First-principles data

When V$_{3}$IBr$_{7}$ (space group Cm, monoclinic) is calculated with r2SCAN+U+rVV10, the net spin moment with SOC is 7.00 μB per formula unit.
When monophosphate tungsten bronze W$_{4}$O$_{10}$(PO$_{4}$) is calculated with r2SCAN+U, the net spin moment with SOC is 0.85 μB per formula unit.